| Crystal | Case | Method | Remark | Result |
|---|---|---|---|---|
| O-vacancy defect near the interface of an amorphous Al2O3 film on amorphous InGaZn4O7 | layer: amorphous Al2O3, distance from interface 1: 3.0 Å, bonded atoms: 3 Al | HISS | one site in one model; one charge is only metastable; the defect moves or rebonds away from this site; not converged with the cell's size; a lower structure may be missing; the same calculation in HSE06 missed its lab check | thermodynamic charge-state transition energy (+2/0) measured from the valence band top of amorphous InGaZn4O7 4.42 eV |
| interstitial O near the interface of amorphous HfO2 on amorphous InGaZn4O7 | 7.1 Å into the amorphous InGaZn4O7 from interface 1, bonded to 1 In + 1 O + 1 Zn at charge 0, bonded to 1 Ga + 1 In + 1 Zn at charge -2 | HISS | one site in one model; a metastable level in HSE06; the defect moves or rebonds away from this site; not converged with the cell's size; the same calculation in HSE06 missed its lab check | thermodynamic charge-state transition energy (-1/-2) measured from the valence band top of amorphous InGaZn4O7 1.86 eV |